Calculated properties

Co3PdNi in Cmcm, (001) surface, 8.1 Å film by r²SCAN -> avg. NN distance r<sub>NN</sub> 2.407 Å, vertical distance between the film's topmost and bottommost nuclei 6.606 Å, shortest interatomic distance d<sub>min</sub> 2.357 Å